Calculated properties

| crystal | symmetry | system | functional | result |
|---|---|---|---|---|
| CaLa$_{3}$Se$_{4}$ | Pm$\bar{3}$m | neutral antisite Ca on the Se sublattice (next to 6 La), periodic cell with 32 atoms | HISS | density of states within about 0.4 eV of the Fermi level 0.355 states/eV per atom |
| TiMo$_{3}$Se$_{5}$Te$_{3}$ | P1 | neutral Mo monovacancy (site 1 of 3), periodic cell with 24 atoms | HISS | density of states within about 0.4 eV of the Fermi level 0.432 states/eV per atom |
| ZrTi2Al5 | I4/mmm | Si substituting for Al (next to 8 Al and 4 Zr), 1 in 25 | HISS | density of states within about 0.4 eV of the Fermi level 0.333 states/eV per atom |
| Ta3V2N5 | P-6m2 | C substituting for N (site 1 of 3), 1 in 20 | r2SCAN | density of states within about 0.4 eV of the Fermi level 0.234 states/eV per atom |
| Ti2Fe2CoIrIn2 | P-4m2 | - | OFR2 | density of states within about 0.4 eV of the Fermi level 0.419 states/eV per atom |
| Y2InN | R-3m | C substituting for N, 1 in 7 | r2SCAN | density of states within about 0.4 eV of the Fermi level 0.484 states/eV per atom |
| Sc$_{2}$N | R$\bar{3}$m | neutral N monovacancy (site 2 of 2), periodic cell with 24 atoms | LDA | density of states within about 0.4 eV of the Fermi level 0.966 states/eV per atom |
| Sc$_{4}$IrCu$_{2}$Al | R$\bar{3}$m | Pd incorporated on the Cu sublattice, substituted fraction x = 1/8 | HISS | density of states within about 0.4 eV of the Fermi level 0.446 states/eV per atom |
| Cr$_{2}$MnPd$_{9}$ | P4/mmm | Zn incorporated on the Pd sublattice (site 3 of 4), substituted fraction x = 1/36 | r2SCAN | density of states within about 0.4 eV of the Fermi level 1.083 states/eV per atom; spin polarisation near the Fermi level 33.84 %; largest spin moment on one atom 4.310 μB |
| BaSr2RuSb2O6 | P3m1 | - | HSE06 | density of states within about 0.4 eV of the Fermi level 0.215 states/eV per atom |
| Ta$_{3}$TiMo$_{2}$Pt$_{2}$ | I4mm | - | r²SCAN+SOC | density of states within about 0.4 eV of the Fermi level 0.715 states/eV per atom |
| HfZr$_{3}$CN$_{3}$ | P4mm | - | HSE06 | density of states within about 0.4 eV of the Fermi level 0.248 states/eV per atom |
| Zr$_{2}$Ti$_{3}$V$_{3}$N$_{4}$ | Pm | - | LDA | density of states within about 0.4 eV of the Fermi level 0.658 states/eV per atom |
| In2BiSe | C2/m | - | BEEF-vdW | density of states within about 0.4 eV of the Fermi level 0.426 states/eV per atom |
| MoCuAl$_{2}$ | P4/mmm | neutral antisite Mo on the Cu sublattice, periodic cell with 32 atoms | PBEsol | density of states within about 0.4 eV of the Fermi level 0.607 states/eV per atom; spin polarisation near the Fermi level 1.17 %; largest spin moment on one atom 0.272 μB |
| Ta$_{2}$WMo | Fm$\bar{3}$m | - | HSE06 | density of states within about 0.4 eV of the Fermi level 0.643 states/eV per atom |
| YSc$_{4}$ | C2/m | neutral antisite Y on the Sc sublattice, periodic cell with 30 atoms | PBEsol | density of states within about 0.4 eV of the Fermi level 1.707 states/eV per atom |
| K$_{2}$Mo$_{3}$As$_{3}$ | P$\bar{6}$m2 | - | GAM | density of states within about 0.4 eV of the Fermi level 0.529 states/eV per atom |
| La6GeP2Te3 | P-1 | - | HSE06 | density of states within about 0.4 eV of the Fermi level 0.314 states/eV per atom |
| SrHf$_{2}$N$_{3}$ | C2/m | - | r2SCAN | density of states within about 0.4 eV of the Fermi level 0.252 states/eV per atom |
| Pt$_{2}$PdAu$_{9}$ | P4/mmm | Cu incorporated on the Au sublattice (site 2 of 4), substituted fraction x = 1/18 | r²SCAN+D3(BJ)+SOC | density of states within about 0.4 eV of the Fermi level 0.418 states/eV per atom |
| HfZrCTe | P$\bar{3}$m1 | Ta incorporated on the Hf sublattice, substituted fraction x = 1/8 | r2SCAN | density of states within about 0.4 eV of the Fermi level 0.273 states/eV per atom |
| In$_{2}$TeSe | R$\bar{3}$m | - | PBEsol+D3(BJ) | density of states within about 0.4 eV of the Fermi level 0.483 states/eV per atom |
| Ti2Al2Hf2C5 | R-3m | O substituting for C (5-fold site), 1 in 15 | LDA | density of states within about 0.4 eV of the Fermi level 0.345 states/eV per atom |